Sn₃Se₂S₄ in #8 by r2SCAN+D3(BJ) => cell volume per atom 24.1 Å3/atom